Simulation summary

When a Ga atom (bonded to 4 O at 1.80 to 1.93 Å) in underdense amorphous InGaZnO$_{4}$ of density 5.24 g/cm³ (quenched, defect-free, sample ID 4) is calculated with LAK on r2SCAN geometries (remark: such values missed their lab check; a learned potential made the glass), the quadrupole coupling C_Q of ⁷¹Ga is 24.9 MHz.